Computed values

Crystal; Case; Functional; Remark; Result
α-cristobalite SiO2(101) with 4.9 single silanols per nm²; band of the bend of OH bonded to Hf and Si (one mode per cell) at the reacting site after the step Hf-O-H* + SiCl4 → Hf-O-SiCl3* + HCl (earlier: HfCl4 binds at O-H and loses Cl as HCl, then H2O replaces the grafted group's Cl with OH, releasing HCl (three times)), 1.6 nm² cell; DFT-PBEsol; "not checked against measurements; a dipole slope is far from the other methods'; the product may have lower forms; rough, from few k-points"; infrared band strength per cell, summed over the two in-plane axes 360 km/mol
Si(001)-(2×1):H surface (termination intact outside the sites involved); "band of the symmetric Si-Cl stretch of Cl bonded to Si (mixed with the symmetric Ge-Si stretch of Si bonded to two Cl and two Ge; one mode per cell) at the reacting site after the step SiCl2(g) → SiCl2* (at the two atoms of one dimer (bare Ge and bare Ge)), 2.4 nm² surface cell"; r²SCAN+rVV10; "not checked against measurements; this method's intensities are noisy on Si and Ge, and weak ones by twofold or more; the product may have lower forms"; IR intensity per cell with the field normal to the surface 87 km/mol